an adatom of Zr on free-standing monolayer 2H-MoS2 by r²SCAN+rVV10 (remark: the same atoms are lower as another defect; not checked against measurements) → binding energy of the free neutral atom to the sheet (positive if bound) 2.98 eV